Crystal & Space group & Case & Method & Remark & Result \\
\hline
sodium magnesium fluoride Na3Mg2F7 & I4/mmm & - & r2SCAN+rVV10 & - & volumetric mass density 2.90 g/cc; decomposition energy (negative if stable) 59 meV/atom; cohesive energy 4.50 eV/atom \\
lanthanum tin oxide La4SnO8 & C2/m & (31-1) surface & r2SCAN+U+rVV10 & perhaps lowered by a distortion & γ_surf 0.8 J m-2 \\
NaFeAs2O7 & C2 & - & r2SCAN+U & - & maximum local moment m_max 4.05 μB; μ_0M_s 0.00 T; energy of the lowest non-ferromagnetic order relative to the ferromagnetic state -18 meV per magnetic atom \\
calcium gallium oxide CaGa2O4 & Pna21 & - & r2SCAN meta-GGA & - & G-modulus 41 GPa; modulus of elasticity 107 GPa \\